Computed values

The (100) facet of ordered GaP₀.₄As₀.₆ [No. 44] (7.9 Å slab) was studied in HSE06@PBE (remark: doubtful: the k-points may have missed a band edge, or a crossing of bands), where its electron affinity (EA) equals 3.7 eV. The (110) facet of zinc-blende tin monocarbide (5.3 Å film with H-terminated surfaces) was studied in PBE0@PBE, where its electron affinity (EA) equals 1.8 eV. A 2D sheet of CdI2-type tin(IV) selenide (4 layers thick) was studied in PBEsol+D3(BJ)+SOC, where its electron affinity (EA) equals 5.3 eV. As measured, SnSe2 (P-3m1) has an electron affinity of 5.18 eV (n-type). The (100) facet of Ga₃PAs₂ [No. 44] (4.0 Å slab) was studied in PBE+D3, where its electron affinity (EA) equals 3.7 eV.